Computed values

Q: What does r2SCAN meta-GGA give for Rb2Al2As2O7 in P-3m1, no. 164?
A: The absolute value of the nuclear quadrupole coupling constant of aluminum is 5.47 MHz, the max. NQR freq. (Al) is 1.64 MHz, the main component Vzz of the EFG tensor at As is -25.2 ×10²¹ V/m², the EFG asymmetry parameter η at the As site is 0.00, the absolute value of the nuclear quadrupole coupling constant of arsenic is 190 MHz and the max. NQR freq. (As) is 94.8 MHz.

Q: What does r²SCAN+U give for LaCrWO6 in P-31c, no. 163?
A: The absolute value of the nuclear quadrupole coupling constant of chromium is 0.068 MHz, the max. NQR freq. (Cr) is 0.034 MHz, the main component Vzz of the EFG tensor at W is 6.43 ×10²¹ V/m², the EFG asymmetry parameter η at the W site is 0.00, the main component Vzz of the EFG tensor at O is -1.86 ×10²¹ V/m² and the EFG asymmetry parameter η at the O site is 0.78.

Task: estimate the r²SCAN+U result for Ba3CrSb2O9 in P-3m1, no. 164.
Answer: absolute value of the nuclear quadrupole coupling constant of antimony 17.4 MHz and max. NQR freq. (Sb) 5.22 MHz

Q: What does r2SCAN meta-GGA give for Ba2Cu2Cd2S5 in C2/m, no. 12?
A: The absolute value of the nuclear quadrupole coupling constant of copper is 57.1 MHz, the max. NQR freq. (Cu) is 28.5 MHz, the main component Vzz of the EFG tensor at Cd is -6.20 ×10²¹ V/m² and the EFG asymmetry parameter η at the Cd site is 0.99.

Task: estimate the r2SCAN meta-GGA result for Ta2InB in P6_3/mmc, no. 194.
Answer: absolute value of the nuclear quadrupole coupling constant of indium 386 MHz, max. NQR freq. (In) 64.3 MHz, main component Vzz of the EFG tensor at B 0.12 ×10²¹ V/m², EFG asymmetry parameter η at the B site 0.00, absolute value of the nuclear quadrupole coupling constant of boron 0.120 MHz and max. NQR freq. (B) 0.060 MHz

Q: What does r2SCAN meta-GGA give for LaCo3Cu2 in P6/mmm, no. 191?
A: The absolute value of the nuclear quadrupole coupling constant of cobalt is 46.3 MHz, the max. NQR freq. (Co) is 9.79 MHz, the main component Vzz of the EFG tensor at Cu is -6.49 ×10²¹ V/m², the EFG asymmetry parameter η at the Cu site is 0.00, the absolute value of the nuclear quadrupole coupling constant of copper is 34.5 MHz and the max. NQR freq. (Cu) is 17.3 MHz.

Q: What does r2SCAN meta-GGA give for TbPdSb in P6_3/mmc, no. 194?
A: The absolute value of the nuclear quadrupole coupling constant of antimony is 94.3 MHz and the max. NQR freq. (Sb) is 28.3 MHz.

Q: What does r²SCAN+U give for SrZnCo(PO4)2 in P-1, no. 2?
A: The absolute value of the nuclear quadrupole coupling constant of zinc is 17.6 MHz, the max. NQR freq. (Zn) is 5.14 MHz, the main component Vzz of the EFG tensor at Co is 8.17 ×10²¹ V/m², the EFG asymmetry parameter η at the Co site is 0.95, the absolute value of the nuclear quadrupole coupling constant of cobalt is 83.0 MHz and the max. NQR freq. (Co) is 16.1 MHz.

Q: What does r²SCAN+U give for Sr2MoO4 in Pbca, no. 61?
A: The absolute value of the nuclear quadrupole coupling constant of molybdenum is 4.79 MHz and the max. NQR freq. (Mo) is 1.43 MHz.

Q: What does r²SCAN+U give for KCoPO4·H2O in Pc, no. 7?
A: The absolute value of the nuclear quadrupole coupling constant of cobalt is 92.8 MHz, the max. NQR freq. (Co) is 18.9 MHz, the main component Vzz of the EFG tensor at P is -2.71 ×10²¹ V/m² and the EFG asymmetry parameter η at the P site is 0.56.

Q: What does r2SCAN meta-GGA give for Mg3N2 in R-3c, no. 167?
A: The absolute value of the nuclear quadrupole coupling constant of nitrogen is 0.220 MHz and the max. NQR freq. (N) is 0.165 MHz.

Task: estimate the r2SCAN meta-GGA result for Zr2NiGeSi in C2/m, no. 12.
Answer: absolute value of the nuclear quadrupole coupling constant of germanium 39.7 MHz, max. NQR freq. (Ge) 6.57 MHz, main component Vzz of the EFG tensor at Si 3.51 ×10²¹ V/m² and EFG asymmetry parameter η at the Si site 0.33